Simulation summary

Q: What does PET-OMAD-S (machine-learned potential) give for Ba2Cu3AgO4 (space group C2/m) (uniaxial [010] strain of +1%)?
A: The E(ε) − E(0) is 0.414 meV/atom and the stress along the uniaxial loading direction (positive for tension) is 0.799 GPa.

Q: What does r²SCAN give for Zn3MoN4 (space group Pmn21) (-2% biaxial strain in the (001) plane)?
A: The E(ε) − E(0) is 9.052 meV/atom and the average in-plane stress (tensile positive) is -6.106 GPa.

Task: estimate the HSE06 result for Zr8AgAuIn2 (space group C2/m) ((001) in-plane biaxial strain of +3%, no out-of-plane cell relaxation) (remark: doubtful).
Answer: E(ε) − E(0) 24.65 meV/atom

Q: What does r²SCAN give for Cs2Bi2O5 (space group P1) (uniaxial [100] strain of -1.5%)?
A: The E(ε) − E(0) is 1.238 meV/atom and the stress along the uniaxial loading direction (positive for tension) is -1.145 GPa.

Task: estimate the r²SCAN result for PbN3Cl (space group P2_1/m) (uniaxial [001] strain of +0.8%).
Answer: E(ε) − E(0) 0.118 meV/atom and stress along the uniaxial loading direction (positive for tension) 0.277 GPa

Q: What does PBEsol give for MgZn5S4Se2 (space group P3m1) (-1% biaxial strain in the (0001) plane)?
A: The E(ε) − E(0) is 1.796 meV/atom and the average in-plane stress (tensile positive) is -1.404 GPa.

Q: What does r²SCAN give for NbPO5 (space group P4/nmm) (+1.6% biaxial strain in the (100) plane, other dimensions held)?
A: The E(ε) − E(0) is 4.898 meV/atom and the average in-plane stress (tensile positive) is 3.840 GPa.

Q: What does N12 give for ordered Cd0.4Hg0.6Te (space group R3m) (biaxial ε_∥ = -3%, (0001) plane)?
A: The E(ε) − E(0) is 15.44 meV/atom and the average in-plane stress (tensile positive) is -2.305 GPa.

Task: estimate the PBEsol result for Li2Ta2SeS3 (space group P3m1) (uniaxial [1-100] strain of +0.75%).
Answer: E(ε) − E(0) 0.506 meV/atom and stress along the uniaxial loading direction (positive for tension) 1.363 GPa

Task: estimate the SevenNet-l3i5+D3(BJ) (machine-learned potential) result for ordered Cd0.6Hg0.4S (space group R3m) (uniaxial [0001] strain of -3%).
Answer: E(ε) − E(0) 3.522 meV/atom and stress along the uniaxial loading direction (positive for tension) -1.401 GPa

Q: What does r²SCAN give for ScBiS2 (space group C2/c) (uniaxial [010] strain of -2.4%) (remark: doubtful)?
A: The E(ε) − E(0) is 3.296 meV/atom.

Q: What does PET-OMAD-S+D3(BJ) (machine-learned potential) give for ordered CdS0.6Te0.4 (space group I-4m2) (uniaxial [001] strain of -0.75%)?
A: The E(ε) − E(0) is 0.099 meV/atom and the stress along the uniaxial loading direction (positive for tension) is -0.139 GPa.